First-principles data

r2SCAN predicts that Pt$_{3}$Te$_{2}$ (space group R32) has a plasma energy (a) of 3.8 eV and a plasma energy (c) of 3.8 eV.
r2SCAN gives L12 Ni$_{3}$Sn (space group Pm-3m) a plasma energy of 1.7 eV, a root mean square Fermi speed of 0.14 ×10⁶ m/s, a coupling weighted logarithmic mean phonon energy of 14 meV, a coupling weighted root mean square phonon energy of 18 meV, a lambda times mean square phonon energy of 32 meV² and a phonon energy below which half of lambda lies of 17 meV.